HSE06@PBE run on Al₃Ga₃AsP₅ [P1] finished: theoretical band-gap energy = 2.23 eV
PW91 run on RbNb2O6 [Fd-3m] finished: theoretical band-gap energy = 0.00 eV
DFT-HSE06 run on rubidium fluoride (RbF) [Fm3̄m], uniaxially strained by +1% along [110] finished: theoretical band-gap energy = 8.04 eV [measured: unstrained RbF (NaCl structure, Fm-3m): band gap 10.3 eV]
DFT-PBEsol run on platinum(IV) sulfide (PtS₂), two-dimensional crystal finished: theoretical band-gap energy = 1.73 eV
HSEsol run on silver indium telluride (AgInTe₂) [P4/mmm] finished: theoretical band-gap energy = 0.00 eV [measured: AgInTe2 (chalcopyrite, I-42d): band gap 0.96 eV]
DFT-PBEsol run on HfZrSn2Se8 [C2] finished: theoretical band-gap energy = 0.84 eV
WC run on Cd₂MgPAs [P3m1], uniaxially strained by +1.2% along [112̄0] (remark: doubtful: the gap is so narrow that the bands may be crossed or inverted) finished: theoretical band-gap energy = 0.05 eV
PBE0 run on ScTaO4 [P21] finished: theoretical band-gap energy = 5.38 eV
GW (G0W0 from LDA) run on zinc(II) oxide (ZnO) finished: theoretical band-gap energy = 2.30 eV [measured: band gap 3.37 eV (wurtzite, bulk)]
GW (G0W0 from PBE) run on Ge2Ga2O5 [P-3m1] finished: theoretical band-gap energy = 1.06 eV
GW (G0W0 from PBE) run on double perovskite cesium sodium lanthanum chloride finished: theoretical band-gap energy = 7.75 eV
r²SCAN0 run on tetragonal silicon disulfide [I4̄2d] finished: theoretical band-gap energy = 4.75 eV
DFT-PBE run on TiSSe, sheet, on the lattice of SnSSe finished: theoretical band-gap energy = 0.39 eV
SCAN run on TiNbO4 [I-4m2], +2.25% shear strain between [100] and [001] finished: theoretical band-gap energy = 0.00 eV
PBE0+D3(BJ)-ATM run on Ta2NbN3 [R32] finished: theoretical band-gap energy = 0.00 eV
HSE06@PBE run on Y₂LuO₄Cl [P4/mmm], at p = 9 GPa finished: theoretical band-gap energy = 2.76 eV
DFT-PBEsol run on lithium gallium oxide (LiGaO₂) [P4₁2₁2], lattice parameters set to LiAlO₂ values finished: theoretical band-gap energy = 3.45 eV [measured: unstrained LiGaO2 (Pna21): band gap 5.2 eV]
PBE0 run on ZrSnSe4 [P-3m1], -2% biaxial strain in the (0001) plane finished: theoretical band-gap energy = 1.41 eV
PBE+D2 run on AlB3N4 [Imm2] finished: theoretical band-gap energy = 2.28 eV
TPSS run on Ti₂ZrSr₃O₉ [Cmmm], -1.5% biaxial strain parallel to (001) finished: theoretical band-gap energy = 2.40 eV
DFT-PBEsol run on ZnGaScO₄ [R3m] finished: theoretical band-gap energy = 2.35 eV
PBE+D3(BJ) run on Zn2SSe [R3m] finished: theoretical band-gap energy = 1.51 eV
HSE06@PBE run on orthorhombic sodium fluoroborate finished: theoretical band-gap energy = 10.34 eV
DFT-r2SCAN run on CrH2 [I4/mmm] (remark: doubtful: it relaxed to a cell whose proportions differ from the given one's by over 8%) finished: theoretical band-gap energy = 0.00 eV